Computed values

AgZnGa [P3m1], Al substituting for Ga, 1 in 9; HSE06 (remark: doubtful); near-Fermi-level density of states (DOS, window half-width ≈ 0.4 eV): 0.311 states/eV per atom
CuMnZrS4 [Imma, No. 74]; r2SCAN; near-Fermi-level density of states (DOS, window half-width ≈ 0.4 eV): 0.291 states/eV per atom; degree of spin polarisation around E_F: 87.89 %; maximum atom-resolved spin moment: 3.974 Bohr magnetons
Pd5Cu2Sb [Fmmm, No. 69], Sb_{Cu}^0 (site 1 of 2), 32-atom cell; HSE06; near-Fermi-level density of states (DOS, window half-width ≈ 0.4 eV): 0.307 states/eV per atom
TaMo4S6Se4 [Cm, No. 8], P_{Se} (site 2 of 4), 1 in 8; rVV10; near-Fermi-level density of states (DOS, window half-width ≈ 0.4 eV): 0.338 states/eV per atom